Simulation summary

S adatom on Rh(110) by transition-state theory on r2SCAN+rVV10 with PBEsol's prefactor (remark: this method missed its lab check on barriers; the slab's magnetism may be an artefact) => adatom hop rate per path along the second-easiest diffusion direction at 25 °C 12 s⁻¹, adatom hop rate per path along the second-easiest diffusion direction at 100 °C 2000 s⁻¹, adatom hop rate per path along the second-easiest diffusion direction at 250 °C 700000 s⁻¹, adatom hop rate per path along the second-easiest diffusion direction at 400 °C 1.8e+07 s⁻¹